DFT results

Q: What does PBE0-D3(BJ)/SMD//B3LYP-D4 with 12 explicit outer waters give for the reaction [MoO2(C3H3O4)(OH)(H2O)](aq) ⇌ [MoO2(C3H2O4)(OH)(H2O)]⁻(aq) + H⁺(aq) (ligand, in any protonation state: malonate) (remark: the same calculation in ωB97M-V/SMD missed its lab check; the method's mean absolute error on like measurements is 2.2 log units)?
A: The −log₁₀ Ka (T = 25 °C) is 0.4.